1. adsorbate-free Si(100) with buckled Si-Si dimers in a p(2×2) arrangement, surface Si atom (bonded to 3 Si, and to Si of the adsorbate; 0.4 Å below the adsorbate-free surface's top heavy atom) beside reacted SiI4 (split into I2Si (on Si) and 2 × I (on Si)), surface concentration Γ = 0.85 nm⁻²: r²SCAN+rVV10 (remark: other products may be lower) smallest bond length d(Si–Si) 2.34 Å, longest Si-Si bond distance 2.39 Å, bond distance r(Si–Si) to the adsorbate 2.44 Å
2. tausonite (strontium titanium oxide), Ga substituting for Sr: r²SCAN with HSE06 band edges (remark: such peaks were too low in GaN; this method missed its lab check on levels) PL peak position for radiative hole capture by the -1 charge state 0.85 eV
3. Cl atom elimination from WSCl upon gas-phase electron capture to leave the WS⁻ anion: B2GP-PLYP-D3(BJ)//ωB97X-D3(BJ) (remark: not checked against measurements; includes a large, rough spin-orbit shift; a ground state's spin is unsure; spin-contaminated) 0 K thermochemical threshold energy 3.29 eV
4. N at the (11-24)[1-100] symmetric tilt grain boundary in hcp Ru, one solute atom per 0.65 nm²: PBEsol (remark: the same calculation in r2SCAN missed its lab check) lowest segregation energy, referenced to an interstitial site in bulk Ru (negative values favour segregation) -1.83 eV